Simulation summary

Compound & Symmetry & experiment & Method & Static relative permittivity \\
\hline
monoclinic MgAl₂Cl₈ & C2/c, no. 15 & - & r²SCAN and r²SCAN+rVV10 & 4.0 \\
rhombohedral B₄C & - & static permittivity 10 (rhombohedral) & r²SCAN & 8.7 \\
tetragonal Zr₃TiO₈ & I4̄2m, no. 121 & - & r²SCAN & 38.4 \\
La2B8O15 & P2/c & - & r²SCAN & 11.9 \\
orthorhombic Sr₂VO₄Cl & Pbcm, no. 57 & - & r²SCAN & 8.5 \\
tetragonal Zn₃BeO₄ & I4̄2m, no. 121 & - & r²SCAN & 8.7 \\
monoclinic In₂S₃ & Cm, no. 8 & In2S3 (I41/amd): static permittivity 13.5 & r²SCAN and r²SCAN+rVV10 & 37.6 \\
trigonal Ca₃Al₃SbSi₂O₁₄ & P321, no. 150 & - & r²SCAN & 14.1 \\
orthorhombic CrGeON & Pmc2₁, no. 26 & - & r²SCAN and HSE06 & 13.0 \\
Ca3Ta2O8 & C2/c & - & r²SCAN & 11.7 \\
Al2CO & Pna21 & - & r²SCAN & 10.8 \\
SrAg2SiSe4 & I222 & - & r²SCAN and r²SCAN+rVV10 & 12.7 \\
stannite Cu₂HgGeS₄ & I4̄2m, no. 121 & - & r²SCAN & 15.4 \\
triclinic Bi₂S₆O₂₁ & P1̄, no. 2 & - & r²SCAN & 13.4 \\
monoclinic CaSb₂F₈ & C2/m, no. 12 & - & r²SCAN and r²SCAN+rVV10 & 13.0 \\
frolovite (Ca[B(OH)₄]₂) & - & - & r²SCAN and r²SCAN+rVV10 & 6.4 \\